interstitial hydrogen near the interface of amorphous SiO2 on (-201) β-Ga2O3, 1.6 Å into the amorphous SiO2 from interface 2, bonded to 1 O at charge +1, bonded to 1 Ga at charge -1 by DFT (r2SCAN) (remark: one site in one model; shallow levels aren't counted; its depth differs with its charge) → preferred charge state for Fermi level at VBM (β-Ga2O3) 1 e, stable defect charge with Fermi energy at the conduction band bottom of β-Ga2O3 -1 e